formula	system	theory	remark	lowest harmonic frequency [cm-1]
gaseous Hf2(C6H15NSi)2(NMe2)4 (C6H15NSi has SMILES CC(C)(C)[Si](C)(C)[N-2])	from the crystal with space group P21/c, 2 formula units per primitive cell	rev-vdW-DF2	-	12
gaseous CuC3F5O2, the monomer of Cu4(C3F5O2)4 (C3F5O2 has SMILES O=C([O-])C(F)(F)C(F)(F)F)	from the crystal with space group P-1, Z = 2 per primitive cell, ordered model of the disordered structure	rev-vdW-DF2	the crystal's bond lengths may be wrong, to judge by measurements	14